Q: What does DFT (r2SCAN) give for orthorhombic MgZrIn2 (Cmmm, #65)?
A: The wavelength of the dip in reflectivity is 660 nm and the reflectance at the dip minimum is 52 %.

Q: What does DFT (r2SCAN) give for hexagonal BaMn2Al9 (P6/mmm, #191)?
A: The wavelength of the dip in reflectivity is 410 nm and the reflectance at the dip minimum is 51 %.

Q: What does DFT (r2SCAN) give for hexagonal Ti4AuC3 (P63/mmc, #194)?
A: The wavelength of the dip in reflectivity is 510 nm and the reflectance at the dip minimum is 41 %.

Q: What does DFT (r2SCAN) give for Sc6C2S (P-31m)?
A: The wavelength of the dip in reflectivity is 510 nm and the reflectance at the dip minimum is 27 %.

Task: estimate the DFT (r2SCAN) result for orthorhombic Sr4AgAu3 (Pmm2, #25).
Answer: wavelength of the dip in reflectivity 510 nm and reflectance at the dip minimum 39 %

Q: What does DFT (r2SCAN) give for monoclinic Ag5TeS6 (C2/m, #12)?
A: The wavelength of the dip in reflectivity is 720 nm and the reflectance at the dip minimum is 32 %.

Q: What does DFT (r2SCAN) give for Nb4AuSnB2 (P-6m2)?
A: The wavelength of the dip in reflectivity is 570 nm and the reflectance at the dip minimum is 47 %.

Q: What does DFT (r2SCAN) give for monoclinic Mg3Ni2In4 (C2/m, #12)?
A: The wavelength of the dip in reflectivity is 510 nm and the reflectance at the dip minimum is 65 %.

Q: What does DFT (r2SCAN) give for tetragonal Sr2ScPd4Sn3 (P-4m2, #115)?
A: The wavelength of the dip in reflectivity is 520 nm and the reflectance at the dip minimum is 46 %.

Q: What does DFT (r2SCAN) give for tetragonal Sc3MnRh4 (P4/mmm, #123)?
A: The wavelength of the dip in reflectivity is 410 nm and the reflectance at the dip minimum is 34 %.

Task: estimate the DFT (r2SCAN) result for tetragonal SrRhPdP2 (I-4m2, #119).
Answer: wavelength of the dip in reflectivity 450 nm and reflectance at the dip minimum 39 %

Q: What does DFT (r2SCAN) give for YScCuAg (P4mm)?
A: The wavelength of the dip in reflectivity is 390 nm and the reflectance at the dip minimum is 31 %.

Q: What does DFT (r2SCAN) give for orthorhombic ordered Ba0.5Sr0.5Si (Amm2, #38)?
A: The wavelength of the dip in reflectivity is 500 nm and the reflectance at the dip minimum is 35 %.

Q: What does DFT (r2SCAN) give for rhombohedral LaRhSi2 (R-3m, #166)?
A: The wavelength of the dip in reflectivity is 520 nm and the reflectance at the dip minimum is 38 %.

Task: estimate the DFT (r2SCAN) result for Ba4ONF2 (P2/m).
Answer: wavelength of the dip in reflectivity 660 nm and reflectance at the dip minimum 3 %

Task: estimate the DFT (r2SCAN) result for orthorhombic Mg3Zn2Ga (Cmmm, #65).
Answer: wavelength of the dip in reflectivity 490 nm and reflectance at the dip minimum 71 %

Task: estimate the r²SCAN+rVV10 result for tetragonal Cs3Tl2Br7 (I4/mmm, #139).
Answer: wavelength of the dip in reflectivity 440 nm and reflectance at the dip minimum 8 %

Q: What does DFT (r2SCAN) give for tetragonal Ru4Al3Si (P4/mmm, #123)?
A: The wavelength of the dip in reflectivity is 590 nm and the reflectance at the dip minimum is 22 %.

Task: estimate the DFT (r2SCAN) result for orthorhombic Ca2RhIrN2 (Pmmm, #47).
Answer: wavelength of the dip in reflectivity 490 nm and reflectance at the dip minimum 41 %

Q: What does DFT (r2SCAN) give for orthorhombic Ba2Pd5Ga4 (Fmmm, #69)?
A: The wavelength of the dip in reflectivity is 420 nm and the reflectance at the dip minimum is 34 %.

Task: estimate the DFT (r2SCAN) result for tetragonal Sc2RhAu (P4/mmm, #123).
Answer: wavelength of the dip in reflectivity 440 nm and reflectance at the dip minimum 29 %

Task: estimate the DFT (r2SCAN) result for hexagonal Ca2PdAuAs2 (P-6m2, #187).
Answer: wavelength of the dip in reflectivity 700 nm and reflectance at the dip minimum 33 %

Task: estimate the DFT (r2SCAN) result for trigonal ordered Zr0.5Ti0.5Sb0.5P0.5 (P-3m1, #164).
Answer: wavelength of the dip in reflectivity 520 nm and reflectance at the dip minimum 45 %

Q: What does DFT (r2SCAN) give for tetragonal V4MoSn (P4/mmm, #123)?
A: The wavelength of the dip in reflectivity is 400 nm and the reflectance at the dip minimum is 53 %.

Task: estimate the DFT (r2SCAN) result for Ti2GaN (P63/mmc).
Answer: wavelength of the dip in reflectivity 650 nm and reflectance at the dip minimum 51 %

Q: What does DFT (r2SCAN) give for Sc2PdSe (Cmcm)?
A: The wavelength of the dip in reflectivity is 550 nm and the reflectance at the dip minimum is 33 %.

Task: estimate the r²SCAN+rVV10 result for monoclinic TlOsOBr4 (C2/m, #12).
Answer: wavelength of the dip in reflectivity 400 nm and reflectance at the dip minimum 16 %

Q: What does DFT (r2SCAN) give for orthorhombic Pd2InSi (Pmmn, #59)?
A: The wavelength of the dip in reflectivity is 630 nm and the reflectance at the dip minimum is 52 %.

Task: estimate the DFT (r2SCAN) result for orthorhombic MgCu5 (Cmmm, #65).
Answer: wavelength of the dip in reflectivity 410 nm and reflectance at the dip minimum 44 %

Task: estimate the DFT (r2SCAN) result for hexagonal ZrPdCuAl (P63mc, #186).
Answer: wavelength of the dip in reflectivity 750 nm and reflectance at the dip minimum 34 %

Task: estimate the DFT (r2SCAN) result for YScAs (I4/mmm).
Answer: wavelength of the dip in reflectivity 520 nm and reflectance at the dip minimum 30 %

Task: estimate the DFT (r2SCAN) result for Sr2Pt4ZnAs3 (P-4m2).
Answer: wavelength of the dip in reflectivity 420 nm and reflectance at the dip minimum 32 %